DFT results

revPBE gives tetragonal Fe2LiNaP2 (No. 99) (+0.5% biaxial strain in the (001) plane) a D(E) averaged from about 0.2 eV below to about 0.2 eV above EF of 0.442 states/eV per atom.
revPBE predicts that orthorhombic CrMnO4 (No. 65) has a D(E) averaged from about 0.2 eV below to about 0.2 eV above EF of 0.306 states/eV per atom, a near-EF spin polarization of -75.73 % and a maximum local spin moment of 2.486 Bohr magnetons.
rev-vdW-DF2 gives SnBi4Te7 (P-3m1) (+0.75% biaxial strain in the (0001) plane) a perpendicular strain ε⊥ along the (0001) normal of -0.865 %.
DFT-PBEsol predicts that NbNiAl2 (Fm-3m) has a D(E) averaged from about 0.2 eV below to about 0.2 eV above EF of 0.982 states/eV per atom and an average band velocity magnitude at EF of 2.680 10⁵ m/s.